Computed values

pristine Ru(0001), surface Ru atom (bonded to 9 Ru, and to Cl of the adsorbate; level with the adsorbate-free surface's top heavy atom; one of 3 alike) beside the adsorbed product of the step HfCl4 → HfCl3* + Cl*, surface coverage 0.99 nm⁻² by PBEsol ΔSCF on r2SCAN+rVV10 geometries (remark: its lab check passed, but had no case like this; the product may have lower forms) → BE(Ru 3d5/2) relative to the Fermi edge with single-line experimental calibration 279.78 eV, Ru 3d5/2 binding energy shift relative to the substrate peak -0.21 eV